First-principles data

r²SCAN run on Rb2HfGeO5 in Cmcm finished: density = 6.13 g/cm3, E_hull (compound itself excluded from the hull) = -15 meV/atom, cohesive energy = 5.43 eV atom⁻¹
r²SCAN run on Ba3BN3 in P4/mmm finished: density = 5.23 g/cm3, E_hull (compound itself excluded from the hull) = 0 meV/atom, cohesive energy = 4.81 eV atom⁻¹
r2SCAN+rVV10 run on NiHg4 in Im-3m finished: density = 13.06 g/cm3, cohesive energy = 1.59 eV atom⁻¹, D(E_F) = 0.27 per eV per atom
r2SCAN+rVV10 run on Pt4Te7 in P3m1 finished: density = 9.37 g/cm3, cohesive energy = 4.12 eV atom⁻¹, D(E_F) = 0.397 per eV per atom
r²SCAN run on CaLaMgTaO6 in Pc finished: density = 6.47 g/cm3, E_hull (compound itself excluded from the hull) = -23 meV/atom, cohesive energy = 6.67 eV atom⁻¹
r²SCAN run on Zr8Ni9Si7 in Cm finished: density = 6.81 g/cm3, E_hull (compound itself excluded from the hull) = 27 meV/atom, cohesive energy = 5.84 eV atom⁻¹, D(E_F) = 0.53 per eV per atom
r2SCAN+rVV10 run on ScAlSiTe in P-3m1 finished: density = 4.01 g/cm3, E_hull (compound itself excluded from the hull) = 102 meV/atom, cohesive energy = 4.48 eV atom⁻¹, D(E_F) = 0.20 per eV per atom
r²SCAN run on KSc(CO3)2 in I-42d finished: density = 2.46 g/cm3, E_hull (compound itself excluded from the hull) = 72 meV/atom, cohesive energy = 5.91 eV atom⁻¹
r²SCAN run on Ge2Ta4N3 in P-6m2 finished: density = 13.12 g/cm3, cohesive energy = 6.74 eV atom⁻¹, D(E_F) = 0.286 per eV per atom
r²SCAN run on Lu6WO12 in R-3 finished: density = 9.76 g/cm3, E_hull (compound itself excluded from the hull) = -10 meV/atom, cohesive energy = 7.18 eV atom⁻¹
r²SCAN run on CsCu5AuP2 in P4/mmm finished: density = 6.94 g/cm3, cohesive energy = 3.60 eV atom⁻¹, D(E_F) = 0.326 per eV per atom
r²SCAN run on scandium aluminate perovskite finished: density = 4.29 g/cm3, E_hull (compound itself excluded from the hull) = 15 meV/atom, cohesive energy = 6.80 eV atom⁻¹; vs experiment: density 4.28 g/cm³ (perovskite)